Simulation summary

Compound & Case & Method & Remark & Quadrupole coupling C_Q of ¹¹⁵In [MHz] & Field-gradient asymmetry η \\
\hline
InGaZnO4 (amorphous) & In atom (bonded to 5 O; 3.31 Å from the defect) at an O vacancy holding two H (charge +2; as one H on metal and a hydroxyl; the missing O was bonded to 1 Ga and 3 Zn; nearest metals Zn at 1.8 Å, Zn at 1.9 Å, Zn at 2.7 Å, Ga at 3.1 Å and In at 3.4 Å) & DFT-r2SCAN & such values missed their lab check, which had only other elements; a learned potential made the glass; the sign means little, as η is near 1 & 98 & 0.90 \\